Calculated properties

When the reaction Si3H8(g) + H* → Si2H5* + SiH4(g) (exchange with a surface group; the molecule's Si atom gives one of its own H atoms to the leaving group, and takes the surface's) at a surface Si atom at a step's edge on H-terminated Si(001)-(2×1) stepped surface whose SB step edges are not rebonded (A = 4.73 nm² per surface cell) is calculated with ωB97M-V//r²SCAN+rVV10 with a CCSD(T) cluster correction (remark: not checked against measurements), the reactant adsorption energy (negative if bound) is -0.49 eV, the reaction energy with both reactants and products at infinite separation is -0.32 eV, the ΔE_rxn from the separated reactants to the adsorbed products, prior to desorption is -0.53 eV and the energy required to desorb the gaseous product is 0.22 eV. When an O atom (bonded to 1 In, 1 Ga and 2 Zn; 2.68 Å from the defect) at interstitial H (charge -1; as H on metal; nearest metals Zn at 1.7 Å, In at 1.8 Å, Ga at 2.9 Å, Zn at 3.0 Å and In at 3.2 Å) in InGaZnO4 with an amorphous structure is calculated with r²SCAN (remark: not checked against measurements; a learned potential made the glass; usually not the lowest form at this charge; includes a lasting rearrangement of the glass; without the cell's charged background, about 0.2 eV higher per unit of positive charge; with the core hole its sign may differ), the ΔEB(O 1s, initial state) with respect to the pristine-film O average is 0.26 eV and the initial-state O 1s core-level binding energy shift relative to the same atom in the defect-free structure is -0.11 eV. We ran scalar-relativistic LDA on the isolated neutral Sb–Au diatomic system (ΔE = E_pair − ΣE_atom, lowest electronic state identified) (remark: not checked against measurements) and found that its two-body interaction energy at 0.4 Å separation is 8670.6 eV, its two-body interaction energy at 0.45 Å separation is 6044.3 eV, its two-body interaction energy at 0.5 Å separation is 4363.8 eV, its two-body interaction energy at 0.6 Å separation is 2441.2 eV, its two-body interaction energy at 0.7 Å separation is 1407.8 eV and its two-body interaction energy at 0.8 Å separation is 835.0 eV. We ran harmonic transition-state theory on rev-vdW-DF2 on TaCl2* + H* → TaCl* + HCl* on Si-terminated TaSi2(10-12) (remark: this method missed its lab check on barriers) and found that its log10(kf/s⁻¹) at 200 °C, per site at unit coverages is -2.4, its log10(kf/s⁻¹) at 300 °C, per site at unit coverages is 0.4, its log10(kf/s⁻¹) at 400 °C, per site at unit coverages is 2.4 and its log10 kb (s⁻¹ per site, unit coverages) at 300 °C is 10.5. We ran r²SCAN+rVV10 on a free-standing (101) film of 8 cation layers cut from polar orthorhombic (Pca21) HfO2 (polar axis c, with 4 H2O taken up on each face and 1 × (H⁺ taken off on the positive face and H⁺ added on the negative face) per 36 Å² cell) (remark: not checked against measurements) and found that its fraction of the bulk polar displacement present at the slab centre, along the bulk polar direction is 106 %, its absolute in-plane polar displacement of the cations with respect to the anions at mid-film is 0.205 Å and its polar cation shift u⊥ w.r.t. anions (film center, toward the + face) is 0.227 Å. When a Cl atom (in Cl2Ta; bonded to Ta; accepting an H bond from O) of the adsorbed product of the step O-H* + (O)2TaCl3* → (O)3TaCl2* + HCl (earlier: TaCl5 binds at O-H and loses Cl as HCl, then the grafted group loses Cl as HCl to another O-H) on amorphous SiO2 with a surface OH density of 4.1 nm⁻² (adsorbate coverage of 0.69 per nm²) is calculated with HSE06 ΔSCF on r²SCAN+rVV10 geometries (remark: its lab check passed, but had no case like this; one small patch, and a learned potential made the glass; the surface is metastable, as it has a lower form; the product may have lower forms), the Cl 2p3/2 binding energy (referenced to the vacuum level of the adsorbate-free surface, calibrated to one measured line) is 205.02 eV. When Nd-doped wurtzite AlN with Nd on 16.7% of cation sites (stress-free, single Al40Nd8N48 special quasirandom structure, collective polarization reversal through the hexagonal-BN-like intermediate) is calculated with HSE06 on r²SCAN+rVV10 geometries (remark: not checked against measurements), the energy barrier to polarisation reversal, ΔEb is 291.8 meV per formula unit. When interstitial H in a stack of orthorhombic Hf0.5Zr0.5O2 between TiN(111) electrodes (1.8 Å from the outermost electrode layer at interface 2, areal density 6.3×10¹³ cm⁻²) is calculated with HSE06 (remark: one site in one model; the oxide holds a little charge at the Fermi level; run without spin; only its sign was checked against measurements), the change in n-type Schottky barrier height, ΔSBH_n (positive with rising EWF) is 0.06 eV. When O on N's site in wurtzite AlN in P63mc (charge 0, spin 1/2, about Cs symmetry, nucleus: Al with 4 N at 1.89 to 1.92 Å, 2.95 Å from the atom with the most spin) is calculated with DD-PBE0 on HSE06 geometries (remark: this charge is never the stable one), the ²⁷Al quadrupolar coupling constant is -2.55 MHz and the atomic spin population (Voronoi partitioning) is 0.056 electrons. We ran optB88-vdW//rev-vdW-DF2 on the bond scission of adsorbed W(CO)4 that gives W(CO)3* and CO* on Si-terminated WSi2(112) with the tetragonal crystal structure (remark: this method puts whole depositions too far uphill) and found that its surface reaction energy ΔE, each adsorbate in its own cell is -0.24 eV. We ran PBEsol on Si substituting for Mo at the coincidence interface of tetragonal MoSi2(110) with Ru(0001) (1.24 nm² per antisite atom, 7:19 coincidence of surface unit cells, 4.2° in-plane rotation, strain in Ru of 1.6% and 1.3%) (remark: the same calculation in r2SCAN missed its lab check; an idealized interface, with no sites tried inside the Ru; a lower structure may exist; a lower, rearranged form isn't counted; the conductor would break within itself first) and found that its Rice–Wang change in W_sep per antisite atom for the antisite on the Ru-side fracture surface (negative if embrittling) is -1.06 eV. When polar orthorhombic (Pca21) ZrO2 with Sr on 3.12% of the cation sites and compensating vacancies on 1.56% of the O sites (clamped to the polar phase's (001) plane at +2% biaxial strain, in its own lowest orientation, one quasi-random Zr31SrO63 cell) is calculated with r²SCAN (remark: not checked against measurements), the total energy difference with respect to the Pca2_1 ferroelectric film is -14.2 meV per formula unit.